Simulation summary

Task: estimate the HISS result for SnAg4SiS6 in Cm ([100]–[010] shear strain: +4.5%).
Answer: computed smallest direct gap 1.655 eV, energy relative to the unstrained cell 2.538 meV/atom and shear stress 0.791 GPa

Task: estimate the PBEsol result for Bi2AuCuTe6 in Cm (remark: doubtful: the gap is so narrow that the bands may be crossed or inverted).
Answer: computed smallest direct gap 0.214 eV